Q: What does GAM give for Sb at the Se position (site 3 of 3) in Pb<sub>8</sub>S<sub>5</sub>Se<sub>3</sub> (Cm) (dopant: Sb, 16.7%) (remark: doubtful)?
A: The net μ<sub>spin</sub> per cell is 0.166 μ_B and the largest local magnetic moment (spin contribution) is 0.026 μ_B.

Task: estimate the DFT (PBEsol) result for Cd at the Ag position in BaAgTeF (P4/nmm) (dopant: Cd, 25%) (remark: doubtful: the cells may be in different spin or electronic states, so their differences needn't come from the stated change).
Answer: net μ<sub>spin</sub> per cell 0.468 μ_B

Q: What does DFT-LDA give for a neutral In-on-As antisite defect (site 2 of 2) in In<sub>6</sub>P<sub>2</sub>As<sub>3</sub>Sb (P-4m2) (24-atom simulation cell) (remark: doubtful)?
A: The net μ<sub>spin</sub> per cell is 0.000 μ_B.

Task: estimate the DFT (r2SCAN) result for a neutral interstitial H atom in MnAuO<sub>3</sub> (P2<sub>1</sub>/m) (30-atom simulation cell) (remark: not the ground state).
Answer: net μ<sub>spin</sub> per cell 25 μ_B and largest local magnetic moment (spin contribution) 3.715 μ_B

Q: What does DFT (r2SCAN) give for Ce at the La position in scheelite LaNbO<sub>4</sub> (dopant: Ce, 25%)?
A: The net μ<sub>spin</sub> per cell is 1 μ_B and the largest local magnetic moment (spin contribution) is 0.944 μ_B.

Q: What does DFT (PBEsol) give for the neutral Os self-interstitial in Sr<sub>2</sub>OsH<sub>6</sub> (Fm-3m) (72-atom simulation cell) (remark: doubtful: the moment doesn't fit the electron count, so bands are partly filled on this k-mesh)?
A: The net μ<sub>spin</sub> per cell is 0.593 μ_B and the largest local magnetic moment (spin contribution) is 0.132 μ_B.

Task: estimate the DFT (PBEsol) result for Ru substituting for In in chalcopyrite CuInSe2 (I-42d) (1 in 8) (remark: doubtful).
Answer: net μ<sub>spin</sub> per cell 0.174 μ_B and largest local magnetic moment (spin contribution) 0.106 μ_B

Task: estimate the vdW-DF-cx result for Rb substituting for Cs in Cs2MoCl4Br2 (I4/mmm) (1 in 8).
Answer: net μ<sub>spin</sub> per cell 8 μ_B and largest local magnetic moment (spin contribution) 1.599 μ_B

Task: estimate the hybrid DFT (HSE06) result for a neutral Cr-on-Al antisite defect in Ti<sub>4</sub>CrAlN<sub>2</sub> (P-6m2) (32-atom simulation cell) (remark: doubtful).
Answer: net μ<sub>spin</sub> per cell 14.09 μ_B

Task: estimate the TM result for Nb at the Sn position in SnSb<sub>2</sub>Te<sub>4</sub> (R-3m) (site fraction 1/4).
Answer: net μ<sub>spin</sub> per cell 2.999 μ_B and largest local magnetic moment (spin contribution) 1.763 μ_B

Task: estimate the DFT (PBEsol) result for the neutral Zn self-interstitial in Cd<sub>3</sub>ZnS<sub>4</sub> (R3m) (32-atom simulation cell) (remark: doubtful).
Answer: net μ<sub>spin</sub> per cell 0.206 μ_B and largest local magnetic moment (spin contribution) 0.047 μ_B

Task: estimate the rVV10 result for a neutral missing Te atom (site 1 of 4) in RbSc<sub>5</sub>Te<sub>8</sub> (C2/m) (28-atom simulation cell) (remark: doubtful: the moment doesn't fit the electron count, so bands are partly filled on this k-mesh).
Answer: net μ<sub>spin</sub> per cell 1.216 μ_B and largest local magnetic moment (spin contribution) 0.162 μ_B

Task: estimate the PBEsol+SOC result for Cr at the Ag position in AgNCO (Cmcm) (dopant: Cr, 25%) (remark: doubtful: the moment doesn't fit the electron count, so bands are partly filled on this k-mesh).
Answer: net μ<sub>spin</sub> per cell 4.049 μ_B, largest local magnetic moment (spin contribution) 3.567 μ_B and highest atom-resolved orbital moment m<sub>L</sub> in absolute value 0.021 μ_B

Task: estimate the rSCAN result for Si substituting for P in H6PNO4 (I-42d) (1 in 4).
Answer: net μ<sub>spin</sub> per cell 1 μ_B

Q: What does r²SCAN+D3(BJ) give for Tl substituting for Cd (site 3 of 5) in Cd5ZnS5Te (P3m1) (1 in 20) (remark: doubtful: the moment doesn't fit the electron count, so bands are partly filled on this k-mesh)?
A: The net μ<sub>spin</sub> per cell is 0.778 μ_B and the largest local magnetic moment (spin contribution) is 0.168 μ_B.

Q: What does LAK give for a neutral missing P atom (3-fold site) in CaP<sub>4</sub> (P2<sub>1</sub>/c) (30-atom simulation cell)?
A: The net μ<sub>spin</sub> per cell is 1 μ_B and the largest local magnetic moment (spin contribution) is 0.258 μ_B.

Q: What does r²SCAN+D4 give for O at the N position in Ga<sub>3</sub>AlN<sub>3</sub>P (R3m) (site fraction 1/12) (remark: doubtful)?
A: The net μ<sub>spin</sub> per cell is 0.037 μ_B and the largest local magnetic moment (spin contribution) is 0.004 μ_B.

Q: What does rVV10 give for Bi at the W position (site 1 of 4) in W<sub>2</sub>Se<sub>3</sub>Te (Pmm2) (site fraction 1/8)?
A: The net μ<sub>spin</sub> per cell is 0.991 μ_B and the largest local magnetic moment (spin contribution) is 0.200 μ_B.

Q: What does DFT (r2SCAN) give for Si at the vanadium position in Na<sub>3</sub>VO<sub>3</sub>S (R3c) (site fraction 1/4)?
A: The net μ<sub>spin</sub> per cell is 0.999 μ_B and the largest local magnetic moment (spin contribution) is 0.291 μ_B.

Task: estimate the SCAN+rVV10 result for Au at the Zn position (site 2 of 2) in ScZn<sub>2</sub>BiO<sub>6</sub> (R3) (site fraction 1/8).
Answer: net μ<sub>spin</sub> per cell 1 μ_B and largest local magnetic moment (spin contribution) 0.510 μ_B

Task: estimate the DFT (r2SCAN) result for In substituting for Mn in MnAl (Pm-3m) (1 in 16) (remark: doubtful).
Answer: net μ<sub>spin</sub> per cell 48.07 μ_B

Task: estimate the DFT (PBEsol) result for Te at the Cl position (site 2 of 3) in Cs<sub>5</sub>Nb<sub>2</sub>S<sub>4</sub>Cl<sub>9</sub> (Immm) (site fraction 1/18).
Answer: net μ<sub>spin</sub> per cell 1 μ_B and largest local magnetic moment (spin contribution) 0.265 μ_B

Task: estimate the PBEsol+D3(BJ) result for a neutral missing Br atom (site 3 of 3) in Sr<sub>4</sub>SbBr<sub>5</sub> (C2/m) (30-atom simulation cell) (remark: doubtful: a missing or small moment may come from starting with too little spin, or none).
Answer: net μ<sub>spin</sub> per cell 0.000 μ_B and largest local magnetic moment (spin contribution) 0.000 μ_B

Q: What does PBEsol+SOC give for Si substituting for P in KH2PO4 (Fdd2) (1 in 4)?
A: The net μ<sub>spin</sub> per cell is 1 μ_B, the largest local magnetic moment (spin contribution) is 0.374 μ_B and the highest atom-resolved orbital moment m<sub>L</sub> in absolute value is 0.005 μ_B.

Task: estimate the DFT (r2SCAN) result for Sc at the Zr position in ZrSn<sub>2</sub>O<sub>6</sub> (P-31m) (site fraction 1/6).
Answer: net μ<sub>spin</sub> per cell 1 μ_B and largest local magnetic moment (spin contribution) 0.072 μ_B

Task: estimate the r²SCAN+D4 result for Sb at the Se position in Cd<sub>3</sub>S<sub>2</sub>Se (Fdd2) (site fraction 1/4) (remark: doubtful: the moment doesn't fit the electron count, so bands are partly filled on this k-mesh).
Answer: net μ<sub>spin</sub> per cell 0.778 μ_B and largest local magnetic moment (spin contribution) 0.240 μ_B

Task: estimate the hybrid DFT (HSE06) result for a neutral Pb-on-Sc antisite in ScRuPb2O6 (P21/c) (40-atom cell) (remark: not the ground state).
Answer: net μ<sub>spin</sub> per cell 11 μ_B and largest local magnetic moment (spin contribution) 1.675 μ_B

Q: What does r²SCAN+D3(BJ)-ATM give for Zr substituting for Al in BaAl2O4 (P6322) (1 in 12)?
A: The net μ<sub>spin</sub> per cell is 1 μ_B and the largest local magnetic moment (spin contribution) is 0.064 μ_B.

Q: What does TASK give for Sn at the As position in As<sub>2</sub>S<sub>5</sub> (C2/c) (site fraction 1/8)?
A: The net μ<sub>spin</sub> per cell is 0.994 μ_B and the largest local magnetic moment (spin contribution) is 0.271 μ_B.

Task: estimate the DFT (r2SCAN) result for Cl at the O position in PuO<sub>2</sub> (Fm-3m) (site fraction 1/16).
Answer: net μ<sub>spin</sub> per cell 33 μ_B and largest local magnetic moment (spin contribution) 4.324 μ_B

Task: estimate the DFT (PBEsol) result for Cl at the O position (4-fold site) in RbFeS<sub>2</sub>O<sub>8</sub> (P-3) (site fraction 1/24) (remark: not the ground state).
Answer: net μ<sub>spin</sub> per cell 14 μ_B and largest local magnetic moment (spin contribution) 3.782 μ_B

Task: estimate the TASK result for a substitutional Ag impurity (site 1 of 3) in open-framework Si (Si24) (dopant: Ag, 2.78%) (remark: doubtful).
Answer: net μ<sub>spin</sub> per cell 0.996 μ_B